Calculated properties

| Compound | System | Functional | Remark | Result |
|---|---|---|---|---|
| Al in place of Si at the interface of NiSi2(111) on Si(111), type B | 0.49×10¹⁴ per cm² | DFT-r2SCAN | an idealized interface; this method failed its lab check | segregation energy relative to bulk silicon -1.56 eV; segregation energy from bulk NiSi₂ 0.44 eV |
| Ge(110) contacted by Zr₂Pd | - | r2SCAN with HSE06 band edges | this method failed its lab check | electron injection barrier 0.55 eV; hole injection barrier 0.11 eV |
| amorphous SiO₂/largely crystalline HfO₂ with a mixed oxide layer of 75% Sc and 25% P | - | DFT-r2SCAN | a learned potential made the glass | gate threshold voltage shift -0.219 V; added thickness 2.542 Å; ΔE per cation vs. crystalline oxide -0.122 eV |
| Ni(001) on ZnAl2O4(001) (spinel structure) | - | r2SCAN+rVV10 | - | equilibrium interface separation deq 2.12 Å |
| film of pyrochlore Bi₂Ir₂O₇(111) on rhombohedral YOF(0001) | - | r2SCAN+rVV10 | - | minimum atom–atom distance between film and substrate 2.13 Å; potential step due to the interface dipole 0.05 eV |
| PtSeS on PdSe2 | - | r2SCAN+rVV10 with HSE06 band edges | this method failed a lab check: barrier for holes | valence band offset (PdSe₂ relative to PtSeS) 0.585 eV |
| film of ferroelectric orthorhombic HfO₂(110) on trigonal GaAsO₄(011̄2) | - | r2SCAN+rVV10 | - | W_sep 1.59 J/m2; minimum atom–atom distance between film and substrate 1.76 Å; potential step due to the interface dipole -1.66 eV |
| I4/mcm W2B(101) on F-43m ZnS(110) | - | r2SCAN+rVV10 | this method failed a lab check: work of separation | W_sep 2.20 J/m2 |
| PdW/a-ZrO₂ interface | - | DFT-r2SCAN | a learned potential made the glass | Φm,vac (separated metal slab) 4.417 eV; work of separation W_sep without relaxation 1.726 J/m2 |
| crystalline MoV/a-HfO₂ interface, with 2 O/nm² at the interface | - | DFT-r2SCAN | a learned potential made the glass | Φm,vac (separated metal slab) 4.806 eV; work of separation W_sep without relaxation 2.901 J/m2 |
| c-BN(001) contacted by AuCu | - | r2SCAN with HSE06 band edges | this method failed its lab check | electron injection barrier 3.53 eV; hole injection barrier 2.26 eV |
| 2D heterostructure CdPSe₃/MoSi₂N₄ | - | r2SCAN+rVV10 with HSE06 band edges | - | conduction band offset (CdPSe₃ relative to MoSi₂N₄) -0.258 eV |
| tellurium substituted for arsenic or phosphorus at the interface between In₀.₅Al₀.₅As and the InP(001) substrate | 1.43×10¹⁴/cm² | DFT-r2SCAN | - | site energy when replacing phosphorus in the interior of InP, with the main interface site taken as zero 0.00 eV; substitutional impurity energy on the phosphorus site in the sixth atomic plane of InP, referenced to the principal interface site 0.00 eV; relative energy for P-site substitution in the fourth InP atomic layer (main interface site = 0) 0.00 eV; energy at the P site in the second atomic layer of InP relative to the main interface site 0.00 eV; energy of the As-site substitutional defect in the first atomic layer on the In₀.₅Al₀.₅As side, relative to the primary interface site 0.05 eV; site energy when replacing arsenic in the interior of In₀.₅Al₀.₅As, with the main interface site taken as zero 0.11 eV |
| GaSb/Al₀.₄₃₇₅Ga₀.₅₆₂₅As₀.₀₆₂₅Sb₀.₉₃₇₅ interface on GaSb(001) | - | HSE06 + spin-orbit coupling | - | conduction band offset (Al₀.₄₃₇₅Ga₀.₅₆₂₅As₀.₀₆₂₅Sb₀.₉₃₇₅ relative to GaSb) 0.295 eV; valence band offset (GaSb relative to Al₀.₄₃₇₅Ga₀.₅₆₂₅As₀.₀₆₂₅Sb₀.₉₃₇₅) 0.225 eV; calculated band gap of GaSb 0.589 eV; calculated band gap of Al₀.₄₃₇₅Ga₀.₅₆₂₅As₀.₀₆₂₅Sb₀.₉₃₇₅ 1.109 eV |
| AlGaN₂(0001) contacted by NbIr | - | DFT-r2SCAN | - | areal energy density of the interface 1.17 J/m2 |
| InGaP₂(001) contacted by TiC | - | DFT-r2SCAN | - | areal energy density of the interface 0.50 J/m2 |
| Pm-3m SrTiO3(110) on F-43m ZnSe(110) | - | r2SCAN+rVV10 | - | W_sep 1.07 J/m2; minimum atom–atom distance between film and substrate 2.00 Å; potential step due to the interface dipole -1.70 eV |
| film of hexagonal BeO(112̄0) on cubic VN(100) | - | r2SCAN+rVV10 | this method missed its lab check | bulk static dielectric constant of the film material along the film normal 6.71; high-frequency relative permittivity ε∞ of the film's bulk crystal along the interface normal 2.95 |
| Br as an interstitial at the interface of Si0.5Ge0.5 on Ge(001) | 1.55×10¹⁴ per cm² | DFT-HSE06 | the alloy is an ordered stand-in | ΔE (interstitial in Ge bulk minus main interface site) 0.10 eV; energy of an interstitial at the interface relative to the main interface site 0.00 eV; energy change on moving from the main interface site to an interstitial site in the interior of Si₀.₅Ge₀.₅ 0.06 eV |
| film of orthorhombic PdF₄(110) on tetragonal TlInSe₂(110) | - | r2SCAN+rVV10 with HSE06 band edges | - | valence band offset (PdF₄ relative to TlInSe₂) -2.18 eV |
| rock salt-type ZrN(001) covered by Pb(111) | - | r2SCAN+rVV10 | - | W_sep 1.25 J/m2; work of adhesion Wad (at most 2γ_metal) 0.93 J/m2; contact angle 0 ° |
| substitutional C on the Ge site at the GaAs/Ge(110) interface | 1.46×10¹⁴/cm² | DFT-r2SCAN | - | segregation energy relative to bulk germanium -0.21 eV; band offset shift (GaAs − Ge) 0.04 eV |
| Cd₂SeTe(001) contacted by TiGe₂ | - | DFT-r2SCAN | - | areal energy density of the interface 0.71 J/m2 |
| thortveitite-type Y₂Si₂O₇(110) covered by Pb(111) | - | r2SCAN+rVV10 | - | equilibrium interface separation deq 2.73 Å |
| Ge in place of Ga at the interface of ErAs(001) on GaAs(001), ending in As | 1.56×10¹⁴ per cm² | DFT-r2SCAN | the Fermi level reaches a band edge; a lone dopant may differ; an idealized interface; this method failed its lab check on Si and Ge | dopant-induced shift of the electron Schottky barrier -0.47 eV |
| Pt in place of Mo at the interface of MoSi2(110) on Si(111) | 1.95×10¹⁴ per cm² | DFT-HSE06 | another sort of site lies lower; a nearly equal site gives another shift; the contact is strongly strained; this method puts another site lower; a lone dopant may differ; an idealized interface; the same calculation in r2SCAN failed its lab check | energy of the Si-site substitutional defect in the first atomic layer on the MoSi₂ side, relative to the primary interface site -0.44 eV; energy at the Mo site in the second atomic layer of MoSi₂ relative to the main interface site -0.08 eV; site energy when replacing molybdenum in the interior of MoSi₂, with the main interface site taken as zero 1.81 eV |
| film of cubic HfRu(100) on simple cubic Po(100) | - | r2SCAN+rVV10 | - | W_sep 2.69 J/m2; minimum atom–atom distance between film and substrate 3.14 Å; contact potential difference Φ(HfRu) − Φ(Po) -0.35 eV |
| R-3m Bi2Se3(0001) on R3m MoS2(0001) | - | r2SCAN+rVV10 | - | W_sep 0.26 J/m2; minimum atom–atom distance between film and substrate 3.31 Å; potential step due to the interface dipole -0.05 eV |
| Imma BaAg2(011) on C2/c Y2SiO5(10-1) | - | r2SCAN+rVV10 with HSE06 band edges | this method failed a lab check: a barrier's change between two metals on one substrate | electron injection barrier 1.67 eV; hole injection barrier 4.89 eV |
| F-43m InP(110) on F-43m ZnSe(110) | - | r2SCAN+rVV10 with dielectric-dependent hybrid r2SCAN band edges | - | valence band offset (InP relative to ZnSe) 0.76 eV |
| YZn on Ge(110) | - | r2SCAN with HSE06 band edges | this method failed its lab check | electron injection barrier 0.62 eV; hole injection barrier 0.03 eV |
| Pm-3m HoTl(100) on Fm-3m KI(100) | - | r2SCAN+rVV10 with HSE06 band edges | this method failed a lab check: a barrier's change between two metals on one substrate; 4f levels left out | electron injection barrier 0.28 eV; hole injection barrier 4.43 eV |